DFT results

Al2SnTe [I-42d], Bi incorporated on the Sn sublattice, site fraction 1/8 / r²SCAN / lattice constant a 6.257 Å / lattice constant c 12.49 Å / mean distance from the doped site to its 4 nearest neighbours 2.751 Å / change in volume per atom 0.914 %
Mo3S6Se2Ta [P-6m2], Cl incorporated on the S sublattice (site 3 of 3), site fraction 1/18 / r²SCAN+D3(BJ) / lattice constant a 3.246 Å / lattice constant c 24.82 Å / mean distance from the doped site to its 3 nearest neighbours 2.514 Å / change in volume per atom -0.028 %
Co7Ni3Pd4 [P3m1], Pt incorporated on the Pd sublattice (site 4 of 4), 8.33% Pt doping / GGA-PBEsol / lattice constant a 2.575 Å / lattice constant c 28.79 Å / mean distance from the doped site to its 12 nearest neighbours 2.648 Å / change in volume per atom 0.117 %
dipotassium diselenide [P-62m], Cs incorporated on the K sublattice (site 1 of 2), site fraction 1/18 / r²SCAN / lattice constant a 8.996 Å / lattice constant c 6.056 Å / mean distance from the doped site to its 6 nearest neighbours 3.491 Å / change in volume per atom 1.726 %
La7YCo3 [P3] / GGA-PBEsol / lattice constant a 7.679 Å / lattice constant c 6.340 Å
Ti [P6/mmm], Bi substituting for Ti (11-fold site), 1 in 36 / r²SCAN / lattice constant a 4.597 Å / lattice constant c 2.830 Å / mean distance from the doped site to its 11 nearest neighbours 2.939 Å / change in volume per atom 1.488 %
Al3In3NP5 [P3m1], Hg incorporated on the In sublattice (next to 3 N and 1 P), 16.7% Hg doping / r²SCAN / lattice constant a 3.927 Å / lattice constant c 19.21 Å / mean distance from the doped site to its 4 nearest neighbours 2.398 Å / change in volume per atom 0.440 %
CrIr8 [I4/mmm], Au incorporated on the Ir sublattice (next to 1 Cr and 11 Ir), site fraction 1/24 / r²SCAN / lattice constant a 8.125 Å / lattice constant c 3.820 Å / mean distance from the doped site to its 12 nearest neighbours 2.764 Å / change in volume per atom 0.780 %
IrRh3 [Pm-3m] / r²SCAN / lattice constant a 3.811 Å
CuPt3Y2 [P63/mmc], La incorporated on the Y sublattice, site fraction 1/12 / r²SCAN / lattice constant a 5.505 Å / lattice constant c 8.318 Å / mean distance from the doped site to its 16 nearest neighbours 3.211 Å / change in volume per atom 0.691 %
stannite-type CZTS, Ca incorporated on the Sn sublattice, site fraction 1/4 / r²SCAN / lattice constant a 5.416 Å / lattice constant c 10.97 Å / mean distance from the doped site to its 4 nearest neighbours 2.630 Å / change in volume per atom 1.469 %
BMgPtRh2 [P4/mmm] / r²SCAN / lattice constant a 4.093 Å / lattice constant c 4.108 Å
Pt5SSe8Te [P3m1] / r²SCAN+D3(BJ) / lattice constant a 3.745 Å / lattice constant c 25.99 Å
TiHf4NbC6 [P3m1] / r²SCAN / lattice constant a 3.227 Å / lattice constant c 15.80 Å
B-vanadium pentoxide, Re incorporated on the vanadium sublattice, site fraction 1/8 / r²SCAN / lattice constant a 12.01 Å / lattice constant c 5.308 Å / change in volume per atom 1.721 %
C40 niobium disilicide, Sc incorporated on the Nb sublattice, 16.7% Sc doping / r²SCAN / lattice constant a 4.821 Å / lattice constant c 6.620 Å / mean distance from the doped site to its 10 nearest neighbours 2.730 Å / change in volume per atom 1.743 %
ruthenium monosulfide, 2D form / r²SCAN / lattice constant a 3.860 Å / height between the outermost atoms 2.473 Å
Co2Fe [R3m], Al incorporated on the Co sublattice (16-fold site), site fraction 1/16 / GGA-PBEsol / lattice constant a 4.584 Å / lattice constant c 11.04 Å / mean distance from the doped site to its 16 nearest neighbours 2.723 Å / change in volume per atom 0.981 %
HfTi3Zn8 [P3m1] / GGA-PBEsol / lattice constant a 5.035 Å / lattice constant c 8.078 Å
As4Cd2Ge [Pnma], Sb incorporated on the Cd sublattice, site fraction 1/8 / r²SCAN / lattice constant a 7.219 Å / lattice constant b 7.477 Å / lattice constant c 13.02 Å / mean distance from the doped site to its 4 nearest neighbours 2.816 Å / change in volume per atom 1.148 %
In2Pt3 [P63/mmc], Mg incorporated on the In sublattice (site 1 of 3), site fraction 1/16 / r²SCAN / lattice constant a 5.604 Å / lattice constant c 13.80 Å / mean distance from the doped site to its 6 nearest neighbours 2.698 Å / change in volume per atom -0.502 %
HfS2Se2Zr [P21/m] / HSE06+D3 / lattice constant a 6.399 Å / lattice constant b 3.697 Å / lattice constant c 12.46 Å / density 5.542 g/cm³ / mean distance to the nearest neighbour 2.577 Å / β of the conventional cell 90.93 °
Ir2Sn3Ti3 [P-62m], W incorporated on the Ti sublattice, site fraction 1/9 / r²SCAN / lattice constant a 7.455 Å / lattice constant c 2.951 Å / mean distance from the doped site to its 12 nearest neighbours 2.885 Å / change in volume per atom -0.207 %
AsGa4P3 [P2221] / r²SCAN / lattice constant a 5.505 Å / lattice constant b 11.01 Å / lattice constant c 5.504 Å